Computed values

We ran r²SCAN on Pa2C2BrCl in P4mm (face: (2 1 3)) and found that its largest {hkl} Wulff area fraction is 83 %, its flatness of the minimum-surface-energy crystal shape is 12.46, its elongation of the Wulff shape is 1 and its area fraction of {213} facets in the Wulff shape is 1 %.

When Mg₂K₃F₇ in #139 is calculated with r²SCAN, the largest {hkl} Wulff area fraction is 59 % and the elongation of the Wulff shape is 1.